{"compound": "Cd5Zn3Se6Te2", "space_group": "R3m, No. 160", "system": "In_Zn center (site 1 of 3), substitution level 1/9", "method": "r2SCAN meta-GGA", "remark": "doubtful: the moment doesn't fit the electron count, so bands are partly filled on this k-mesh", "net spin magnetisation per cell [μ_B]": 0.556, "largest local spin magnetic moment μ_spin [μ_B]": 0.139}